First-principles data

RbCdP (space group P4/nmm)
functional: LDA
harmonic average of the effective mass of holes over crystal directions: 0.428 mₑ

ScGaAlN3 (space group Imm2)
functional: LMBJ
harmonic average of the effective mass of holes over crystal directions: 0.602 mₑ

ordered NaCuS0.5Se0.5 (space group Amm2)
functional: PBEsol
harmonic average of the effective mass of holes over crystal directions: 0.941 mₑ

SrAuH3 (space group R3m)
functional: PBEsol
harmonic average of the effective mass of holes over crystal directions: 0.798 mₑ

Ca6SnS8 (space group Fm-3m)
functional: r2SCAN
harmonic average of the effective mass of holes over crystal directions: 0.586 mₑ

ordered Mg0.25Cd0.5Zn0.25Se (space group P-42m)
functional: PBEsol
harmonic average of the effective mass of holes over crystal directions: 0.251 mₑ
polycrystalline shear modulus in the Voigt-Reuss-Hill approximation: 17.62 GPa
Hill-averaged Young's modulus: 47.63 GPa
elastic stiffness constant C11: 68.30 GPa
elastic stiffness constant C12: 46.53 GPa

ordered BeZnTe0.5S1.5 (space group Cm)
functional: PBEsol
harmonic average of the effective mass of holes over crystal directions: 0.352 mₑ
polycrystalline shear modulus in the Voigt-Reuss-Hill approximation: 41.49 GPa
Hill-averaged Young's modulus: 105.3 GPa
highest Γ-point phonon frequency of the simulation cell: 561.0 cm^-1
ΔE_mix vs. Cm BeZnS2 and Cm BeZnTe2: 46.49 meV per atom
polycrystalline Poisson's ratio ν (Hill average): 0.269

SnPb3Se2Te2 (space group R3m)
functional: HSE06
remark: doubtful
harmonic average of the effective mass of holes over crystal directions: 0.102 mₑ

ordered Mg0.5Zn0.5Se (space group P3m1)
functional: r2SCAN
harmonic average of the effective mass of holes over crystal directions: 0.425 mₑ
E − E(P-4m2): 2.48 meV per atom

Ag2ZnTiS3Te (space group Cm)
functional: r2SCAN
harmonic average of the effective mass of holes over crystal directions: 1.074 mₑ

Cu3TaSe3Te (space group R3m)
functional: vdW-DF-C09
harmonic average of the effective mass of holes over crystal directions: 0.517 mₑ

Cs3KS2 (space group P-4m2)
functional: SCAN+rVV10
harmonic average of the effective mass of holes over crystal directions: 2.077 mₑ